Simulation summary

At the ωB97M-V/SMD//B3LYP-D4 with no outer waters level, the aqueous [Te(OH)6] complex (octahedral, singlet) shows an ε_HOMO of -11.533 eV, a LUMO energy (may be a diffuse state) of -0.443 eV, a ΔG_solv (implicit solvent) of -108.5 kJ/mol and a dipole moment of 5.81 D.
According to scalar-relativistic ωB97M-V, a pair of neutral H and Pt atoms in vacuum (lowest electronic state found, relative to the separate atoms) (remark: not checked against measurements) has a pair potential V(r) at r = 0.07 Å of 8431.7 eV, a pair potential V(r) at r = 0.1 Å of 4796.1 eV, a pair potential V(r) at r = 0.125 Å of 3276.2 eV, a pair potential V(r) at r = 0.15 Å of 2338.1 eV, a pair potential V(r) at r = 0.2 Å of 1295.6 eV and a pair potential V(r) at r = 0.25 Å of 789.3 eV.
At the r²SCAN+rVV10 level, La-doped wurtzite GaN with La on 4.17% of cation sites (stress-free, one quasi-random Ga46La2N48 cell, uniform polarization reversal through the layered hexagonal structure) (remark: this method missed its lab check; real films switch at far lower fields) shows an ideal coercive field from the steepest point of the switching energy profile, forward of 38.9 MV/cm and a homogeneous-switching coercive field from the path's steepest slope, backward of 38.8 MV/cm.
According to r²SCAN+rVV10, MeOH adsorbed on Si(110), with one H on each top Si atom (coverage 0.80 per nm², intact) has a Bader charge on the adsorbate (net, positive for electron loss) of -0.01 e and a shift in the local vacuum level above the surface upon adsorption of -0.10 eV.
According to CCSD(T)//ωB97X-D3(BJ), the gas-phase ion-pair formation e⁻ + ZrHCl3 → ZrCl3⁺ + H⁻ + e⁻ (remark: not checked against measurements) has a 0 K thermochemical limit for the reaction of 10.09 eV.
According to PBE0-D3(BJ)//ωB97X-D3(BJ), the gas-phase dissociative electron attachment e⁻ + Mo(OMe)4 → Mo(OMe)3⁻ + OCH3 (remark: not checked against measurements; a ground state's spin is unsure) has a 0 K thermochemical limit for the reaction of 2.64 eV.
At the RPBE level, pseudomorphic Co/Nb(110) (remark: the same calculation in r2SCAN+rVV10 missed its lab check on wetting) shows a formation energy per atom of monolayer 1 relative to the unstrained bulk metal (negative = wetting) of 0.14 eV, a formation energy per atom of monolayer 2 relative to the unstrained bulk metal of 0.44 eV, a formation energy per atom of monolayer 3 relative to the unstrained bulk metal of 0.42 eV, a Δγ = (EML/sub − E_sub − N E_bulk)/A of 0.29 J/m², a cohesive energy per atom of the first monolayer on the substrate, including film–substrate bonding, vs. free atoms (positive = bound) of 4.21 eV and an E_buried − E_overlayer per film atom, for the first monolayer under the top substrate layer of 0.20 eV.
According to DD-PBE0 on HSE06 geometries, antisite zinc on the indium sublattice (Zn_In) in indium gallium zinc oxide InGaZnO4 (space group P2/m, No. 10) (Ga and Zn ordered in rows, charge +1, spin 1, on the In site with 6 O at a mean 2.19 Å, about Cs symmetry) has a net spin magnetization summed over all Ga sites of -0.01 electrons, a net spin magnetization summed over all In sites of -0.03 electrons, a net spin magnetization summed over all O sites of 1.93 electrons and a net spin magnetization summed over all Zn sites of 0.12 electrons.